Simulation summary

A calcium dopant on a gallium site (Ca_Ga) in alpha-GaN (charge +1, spin 1, about Cs symmetry, nucleus: N with 4 Ga at 1.93 to 1.96 Å, 2.91 Å from the atom with the most spin, mean of 2 alike) was studied in DD-PBE0 on HSE06 geometries, where its ¹⁴N isotropic hyperfine coupling constant equals 1.56 MHz, its axial part b of the ¹⁴N hyperfine interaction (A∥ = a_iso + 2b) equals 2.01 MHz, its ¹⁴N NQCC equals 0.40 MHz and its N↑ − N↓ in the atom's Voronoi cell equals 0.072 electrons.
Within PBEsol on HSE06 geometries, Ge on Al's site next to a vacancy of N in wurtzite AlN (P63mc) (charge -1, spin 1/2, about Cs symmetry, nucleus: N with 4 Al at 1.89 to 1.98 Å, 1.98 Å from the atom with the most spin, mean of 2 alike) (remark: this charge is never the stable one) is found to have a ¹⁴N isotropic hyperfine coupling constant of 17.2 MHz, an axial part b of the ¹⁴N hyperfine interaction (A∥ = a_iso + 2b) of 1.17 MHz, a ¹⁴N NQCC of 0.47 MHz and a N↑ − N↓ in the atom's Voronoi cell of 0.032 electrons.
Within HSE06, a carbon–silicon defect pair (C_B–Si_B) in c-BN (charge +1, spin 1/2, about Cs symmetry, nucleus: N with 2 B at 1.49 Å and 1 Si at 1.63 Å, 2.07 Å from the atom with the most spin) (remark: this charge is never the stable one) is found to have a ¹⁴N isotropic hyperfine coupling constant of 67.9 MHz, an axial part b of the ¹⁴N hyperfine interaction (A∥ = a_iso + 2b) of 7.71 MHz, a ¹⁴N NQCC of -1.49 MHz, an EFG asymmetry parameter η of 0.62, a N↑ − N↓ in the atom's Voronoi cell of 0.144 electrons and a local s-channel spin population (PAW-sphere projection) of 0.022 electrons.
Within r2SCAN on HSE06 geometries, a hafnium–oxygen defect pair (Hf_Si–O_i) in beta-Si3N4 (charge -1, spin 1/2, about C1 symmetry, nucleus: N with 3 Si at 1.71 to 1.72 Å, 4.31 Å from the atom with the most spin) (remark: this charge is never the stable one; in a test radical the isotropic part was over 25% off the all-electron value) is found to have a ¹⁴N isotropic hyperfine coupling constant of 2.50 MHz and an axial part b of the ¹⁴N hyperfine interaction (A∥ = a_iso + 2b) of 1.14 MHz.